Computed values

Cl atom elimination from WF₂Cl₄ upon gas-phase electron capture to leave the WF₂Cl₃⁻ anion
functional: B2GP-PLYP-D3(BJ)//ωB97X-D3(BJ)
remark: not checked against measurements
E_th (thermochemical, 0 K): -0.43 eV

gas-phase dissociative ionization e⁻ + CF3COMe → CF3⁺ + CH3CO + 2 e⁻, parent molecule: 1,1,1-trifluoroacetone
functional: B2GP-PLYP-D3(BJ)//ωB97X-D3(BJ)
remark: this method's mean absolute error is over its lab check's limit
E_th (thermochemical, 0 K): 12.54 eV

gas-phase dissociative ionization e⁻ + n-C3F7OCH3 → n-C3F7 + OCH3⁺ (rearranged) + 2 e⁻, parent molecule: heptafluoropropyl methyl ether
functional: ωB97M-V//ωB97X-D3(BJ)
E_th (thermochemical, 0 K): 11.43 eV

the gas-phase dissociative ionization e⁻ + Ti(NEt2) → Ti⁺ + NEt2 + 2 e⁻
functional: r²SCAN-D4//ωB97X-D3(BJ)
remark: not checked against measurements; a ground state's spin is unsure
E_th (thermochemical, 0 K): 9.59 eV

the gas-phase dissociative electron attachment e⁻ + WCp → W + Cp⁻
functional: B2GP-PLYP-D3(BJ)//ωB97X-D3(BJ)
remark: not checked against measurements; a ground state's spin is unsure; a structure keeps a stray imaginary mode
E_th (thermochemical, 0 K): 1.95 eV

the gas-phase dissociative ionization e⁻ + InCl2(NSi2H6) → InCl(NSi2H6) + Cl⁺ + 2 e⁻
functional: B2GP-PLYP-D3(BJ)//ωB97X-D3(BJ)
remark: not checked against measurements
E_th (thermochemical, 0 K): 16.63 eV

the gas-phase dissociative electron attachment e⁻ + SeH(OiPr) → SeH + OiPr⁻
functional: B2GP-PLYP-D3(BJ)//ωB97X-D3(BJ)
remark: not checked against measurements
E_th (thermochemical, 0 K): 0.43 eV

the gas-phase dissociative electron attachment e⁻ + OsCl4 → OsCl3 + Cl⁻
functional: PBE0-D3(BJ)//ωB97X-D3(BJ)
remark: not checked against measurements; a ground state's spin is unsure
E_th (thermochemical, 0 K): -0.62 eV

dipolar dissociation (DD) channel e + AsH₂(SiH₃) → H⁻ + [AsH(SiH₃)]⁺ + e (gas phase, rearranged cation)
functional: r²SCAN-D4//ωB97X-D3(BJ)
remark: not checked against measurements
E_th (thermochemical, 0 K): 10.48 eV

gas-phase dissociative ionization e⁻ + BHMe2 → BHMe + CH3⁺ + 2 e⁻
functional: B2GP-PLYP-D3(BJ)//ωB97X-D3(BJ)
remark: not checked against measurements
E_th (thermochemical, 0 K): 14.14 eV

Hf(SiH₃)Cl₂ + Cl⁻ channel of DEA to gaseous Hf(SiH₃)Cl₃
functional: B2GP-PLYP-D3(BJ)//ωB97X-D3(BJ)
remark: not checked against measurements
E_th (thermochemical, 0 K): 1.96 eV

gas-phase dissociative ionization e⁻ + Zn(SMe)2 → Zn(SMe)⁺ + SMe + 2 e⁻
functional: B2GP-PLYP-D3(BJ)//ωB97X-D3(BJ)
remark: not checked against measurements
E_th (thermochemical, 0 K): 11.00 eV

gas-phase ion-pair formation e⁻ + TeH(NHMe) → TeH⁻ + NHMe⁺ (rearranged) + e⁻
functional: r²SCAN-D4//ωB97X-D3(BJ)
remark: not checked against measurements
E_th (thermochemical, 0 K): 5.89 eV

the gas-phase dissociative ionization e⁻ + GaH(NH2) → Ga(NH2)⁺ + H + 2 e⁻
functional: r²SCAN-D4//ωB97X-D3(BJ)
remark: not checked against measurements
E_th (thermochemical, 0 K): 9.97 eV

the gas-phase ion-pair formation e⁻ + Ta(NtBu)(NH2)3 → Ta(NtBu)(NH2)2⁺ + NH2⁻ + e⁻
functional: B2GP-PLYP-D3(BJ)//ωB97X-D3(BJ)
remark: not checked against measurements
E_th (thermochemical, 0 K): 9.96 eV

dissociative ionization of gaseous HCl by electron impact to form Cl⁺ + H + 2 e⁻
functional: ωB97M-V//ωB97X-D3(BJ)
remark: not checked against measurements
E_th (thermochemical, 0 K): 17.38 eV